{"compound": "Mg2YPd4Al", "space_group": "R-3m", "system": "(10-10) surface, 3.9 Å film", "method": "PET-OMAD-S (machine-learned potential)", "surface energy per unit area [J/m2]": 1.32}
{"compound": "Fe3Pt2Pd intermetallic", "space_group": "No. 123", "system": "(110) surface, t_film = 7.6 Å", "method": "PET-OMat-S (machine-learned potential)", "surface energy per unit area [J/m2]": 2.08}
{"compound": "AuAl8 intermetallic", "space_group": "No. 139", "system": "(001) surface, t_film = 6.0 Å", "method": "EAM (force field)", "surface energy per unit area [J/m2]": 0.92}
{"compound": "AuCu3Sn2Bi2 intermetallic", "space_group": "No. 156", "system": "(11-20) surface, t_film = 8.6 Å", "method": "DFT (PBEsol)", "surface energy per unit area [J/m2]": 0.76}
{"compound": "Fe2Pd8Ag", "space_group": "C2/m", "system": "(100) surface, 19.8 Å film", "method": "DFT (r2SCAN)", "surface energy per unit area [J/m2]": 1.89}
{"compound": "Ta2WMo2", "space_group": "Fmm2", "system": "(010) surface, 9.1 Å film", "method": "hybrid DFT (HSE06)", "remark": "doubtful: it includes the strain energy of another functional's geometry", "surface energy per unit area [J/m2]": 2.99}
{"compound": "Zr5In intermetallic", "space_group": "No. 65", "system": "(100) surface, t_film = 4.4 Å", "method": "DFT (PBEsol)", "surface energy per unit area [J/m2]": 1.58}
{"compound": "MoGe2 (molybdenum germanide)", "space_group": "No. 180", "system": "(0001) surface, t_film = 13.5 Å", "method": "DFT (r2SCAN)", "surface energy per unit area [J/m2]": 1.41}
{"compound": "CaAg3Ga3 intermetallic", "space_group": "No. 11", "system": "(010) surface, t_film = 10.9 Å", "method": "DFT (r2SCAN)", "remark": "doubtful: it includes the strain energy of another functional's geometry", "surface energy per unit area [J/m2]": 0.80}
{"compound": "FePtNi2 intermetallic", "space_group": "No. 139", "system": "(100) surface, t_film = 3.6 Å", "method": "DFT (r2SCAN)", "remark": "doubtful: it includes the strain energy of another functional's geometry", "surface energy per unit area [J/m2]": 2.33}
{"compound": "Ca2CrN3 (calcium chromium nitride)", "space_group": "No. 2", "system": "(100) surface, t_film = 14.1 Å", "method": "DFT (PBEsol)", "surface energy per unit area [J/m2]": 1.11}
{"compound": "Ba2PdSe", "space_group": "R-3m", "system": "(11-20) surface, 6.8 Å film", "method": "SevenNet-l3i5 (machine-learned potential)", "surface energy per unit area [J/m2]": 0.48}
{"compound": "CdCo2F6", "space_group": "P-31m", "system": "(10-10) surface, 4.5 Å film", "method": "r²SCAN+rVV10", "remark": "doubtful: it includes the strain energy of another functional's geometry", "surface energy per unit area [J/m2]": 0.99}
{"compound": "Ba2HgAsBi (100) surface", "space_group": "No. 36", "system": "t_film = 7.2 Å", "method": "DFT (r2SCAN)", "surface energy per unit area [J/m2]": 0.54}
{"compound": "MgCd2HgTe4 (magnesium cadmium mercury telluride)", "space_group": "No. 160", "system": "(11-20) surface, t_film = 9.2 Å", "method": "DFT (r2SCAN)", "surface energy per unit area [J/m2]": 0.26}
{"compound": "GaAlSb2", "space_group": "Pmn21", "system": "(100) surface, 4.3 Å film", "method": "PET-OMat-S (machine-learned potential)", "surface energy per unit area [J/m2]": 0.40}
{"compound": "Rb2NaRuF6", "space_group": "Fm-3m", "system": "(110) surface, 12.0 Å film", "method": "SevenNet-0 (machine-learned potential)", "surface energy per unit area [J/m2]": 0.36}
{"compound": "BaCaPb", "space_group": "P4/nmm", "system": "(101) surface, 4.4 Å film", "method": "rev-vdW-DF2", "surface energy per unit area [J/m2]": 0.55}
{"compound": "CaCu4Zn4 intermetallic", "space_group": "No. 87", "system": "(101) surface, t_film = 11.4 Å", "method": "DFT (LDA)", "remark": "doubtful: it includes the strain energy of another functional's geometry", "surface energy per unit area [J/m2]": 1.40}
{"compound": "zinc-blende BePo", "space_group": "F-43m", "system": "(110) surface, 6.2 Å film", "method": "DFT (r2SCAN)", "surface energy per unit area [J/m2]": 0.37}
{"compound": "In3Ga2Te5 (indium gallium telluride)", "space_group": "No. 139", "system": "(001) surface, t_film = 15.0 Å", "method": "HSE12", "remark": "doubtful: it includes the strain energy of another functional's geometry", "surface energy per unit area [J/m2]": 0.24}
{"compound": "NbAu2 intermetallic", "space_group": "No. 191", "system": "(10-10) surface, t_film = 4.0 Å", "method": "r²SCAN+SOC", "remark": "doubtful: it includes the strain energy of another functional's geometry", "surface energy per unit area [J/m2]": 1.88}
{"compound": "LaAgF4 (lanthanum silver fluoride)", "space_group": "No. 123", "system": "(101) surface, t_film = 6.6 Å", "method": "PET-MAD-S 1.6 (machine-learned potential)", "surface energy per unit area [J/m2]": 0.46}
{"compound": "GaNbO4", "space_group": "P2/c", "system": "(001) surface, 4.9 Å film", "method": "r²SCAN+D3(BJ)-ATM", "surface energy per unit area [J/m2]": 1.38}
{"compound": "Sr2CdO3 (strontium cadmium oxide)", "space_group": "No. 164", "system": "(10-10) surface, t_film = 15.4 Å", "method": "SCAN+rVV10", "remark": "doubtful: it includes the strain energy of another functional's geometry", "surface energy per unit area [J/m2]": 1.57}
{"compound": "K2ZnF4", "space_group": "I4/mmm", "system": "(001) surface, 13.0 Å film", "method": "r²SCAN+D3(BJ)", "surface energy per unit area [J/m2]": 0.33}
{"compound": "RbTlI2 (rubidium thallium iodide)", "space_group": "No. 160", "system": "(11-20) surface, t_film = 9.8 Å", "method": "hybrid DFT (HSE06)", "surface energy per unit area [J/m2]": 0.12}
{"compound": "Hf4GaAsN2", "space_group": "P-6m2", "system": "(11-20) surface, 6.6 Å film", "method": "DFT (PBEsol)", "surface energy per unit area [J/m2]": 1.97}
{"compound": "In2AlAs3 (indium aluminum arsenide)", "space_group": "No. 20", "system": "(110) surface, t_film = 5.6 Å", "method": "DFT (r2SCAN)", "remark": "doubtful: it includes the strain energy of another functional's geometry", "surface energy per unit area [J/m2]": 0.79}
{"compound": "CoSn4", "space_group": "Ccce", "system": "(010) surface, 17.2 Å film", "method": "hybrid DFT (HSE06)", "remark": "doubtful: it includes the strain energy of another functional's geometry", "surface energy per unit area [J/m2]": 0.60}
{"compound": "TaNiGa intermetallic", "space_group": "No. 107", "system": "(100) surface, t_film = 11.4 Å", "method": "hybrid DFT (HSE06)", "remark": "doubtful: it includes the strain energy of another functional's geometry", "surface energy per unit area [J/m2]": 2.58}
{"compound": "BaIrAlO6 (barium iridium aluminum oxide)", "space_group": "No. 149", "system": "(11-20) surface, t_film = 10.1 Å", "method": "DFT (r2SCAN)", "surface energy per unit area [J/m2]": 0.73}